{"compound": "α-alumina", "system": "Hf(Al)–Mg(Al), charge +1, spin 1/2, about C1 symmetry, nucleus: Al with 6 O at 1.85 to 1.95 Å, 3.28 Å from the atom with the most spin", "method": "r2SCAN on HSE06 geometries", "remark": "the sign means little, as η is near 1", "quadrupole coupling eQVzz/h of ²⁷Al [MHz]": 1.82}
{"compound": "AlN (aluminum nitride)", "system": "Os(Al) defect, charge +3, spin 1, about C3v symmetry, nucleus: Al with 4 N at 1.85 to 2.00 Å, 3.21 Å from the atom with the most spin, mean of 6 alike", "method": "r2SCAN on HSE06 geometries", "quadrupole coupling eQVzz/h of ²⁷Al [MHz]": 11.8, "net spin on the atom (in its Voronoi cell) [electrons]": 0.011}